the transition state of the gas-phase protolysis MoO2F2 + HN(CH3)2 → MoO2(N(CH3)2)F + HF, singlet path / ωB97X-D3(BJ) / distance between the Mo and F atoms of the bond being broken 2.46 angstrom / breaking-bond Mo-F MBO 0.27 / distance between the H and N atoms of the bond being broken 1.46 angstrom / breaking-bond H-N MBO 0.23 / length of the forming Mo–N bond 2.02 angstrom / Mayer bond order of the developing molybdenum–nitrogen bond 0.81
gas-phase reaction MoOF4 + H2O2 → MoO(OOH)F3 + HF / ωB97X-D3(BJ) / bond length r(Mo–F) (reactant 1, reacting bond) 1.84 angstrom / Mayer bond index for the Mo-F bond that reacts in the first reactant 0.90 / Hirshfeld charge of Mo in the first reactant 1.13 e / separation between the H and O atoms of the second reactant's reacting bond 0.97 angstrom / H-O Mayer BO (reacting bond, reactant 2) 0.98